Calculated properties

C8H6CrS4 (space group P-1) by HSE06 -> theoretical direct gap Eg,dir 2.899 eV
ScHI2 (space group R3m) by rVV10 -> theoretical direct gap Eg,dir 2.264 eV